First-principles data

a shorted capacitor of tetragonal (P4mm) BaTiO3 (001) between RuO2-ended SrRuO3(001) electrodes, 17 cation planes thick, ending in BaO, at -1% biaxial strain, cubic perovskite SrRuO3 strained to fit the film, abrupt single-domain model, planes counted from the interface that the polarization points away from by r²SCAN+rVV10 (remark: not checked against measurements) => LDOS at EF (cation plane 13) 1e-05 per eV per cation, LDOS at EF (cation plane 14) 0.0014 per eV per cation, LDOS at EF (cation plane 15) 0.00070 per eV per cation, LDOS at EF (cation plane 16) 0.035 per eV per cation, LDOS at EF (cation plane 17) 0.025 per eV per cation
T-phase (P4mm) PbTiO3 (001) layer between two grounded Pt (001) contacts, 21 cation planes thick, ending in TiO2, fcc Pt strained to fit the film, abrupt single-domain model, planes counted from the interface that the polarization points away from by r²SCAN+rVV10 (remark: not checked against measurements) => LDOS at EF (cation plane 13) 2.4e-06 per eV per cation, LDOS at EF (cation plane 14) 7.5e-07 per eV per cation, LDOS at EF (cation plane 15) 4.5e-05 per eV per cation, LDOS at EF (cation plane 16) 1.3e-05 per eV per cation, LDOS at EF (cation plane 17) 0.00086 per eV per cation, LDOS at EF (cation plane 18) 0.00073 per eV per cation
short-circuited SrRuO3/PbTiO3/SrRuO3 (001) capacitor with a tetragonal P4mm film and SrO-terminated electrodes, 17 cation planes thick, ending in TiO2, cubic perovskite SrRuO3 strained to fit the film, abrupt single-domain model, with Sn in place of all the outermost cations at its top interface, polarized toward the top interface, planes counted from the interface that the polarization points away from by r²SCAN+rVV10 (remark: not checked against measurements) => LDOS at EF (cation plane 13) 6.3e-06 per eV per cation, LDOS at EF (cation plane 14) 1.4e-05 per eV per cation, LDOS at EF (cation plane 15) 0.00039 per eV per cation, LDOS at EF (cation plane 16) 0.00055 per eV per cation, LDOS at EF (cation plane 17) 0.0032 per eV per cation
T-phase (P4mm) BaTiO3 (001) layer between two grounded Pt (001) contacts, 17 cation planes thick, ending in TiO2, at -2% biaxial strain, fcc Pt strained to fit the film, abrupt single-domain model, planes counted from the interface that the polarization points away from by r²SCAN+rVV10 (remark: not checked against measurements) => LDOS at EF (cation plane 13) 0.041 per eV per cation, LDOS at EF (cation plane 14) 0.0013 per eV per cation, LDOS at EF (cation plane 15) 0.18 per eV per cation, LDOS at EF (cation plane 16) 0.016 per eV per cation, LDOS at EF (cation plane 17) 0.15 per eV per cation
T-phase (P4mm) PbTiO3 (001) layer between two grounded V (001) contacts, 17 cation planes thick, ending in TiO2, bcc V strained to fit the film, abrupt single-domain model, planes counted from the interface that the polarization points away from by r²SCAN+rVV10 (remark: not checked against measurements; the electrode is strained by up to 7.9%) => LDOS at EF (cation plane 13) 0.54 per eV per cation, LDOS at EF (cation plane 14) 0.0063 per eV per cation, LDOS at EF (cation plane 15) 0.65 per eV per cation, LDOS at EF (cation plane 16) 0.0081 per eV per cation, LDOS at EF (cation plane 17) 0.46 per eV per cation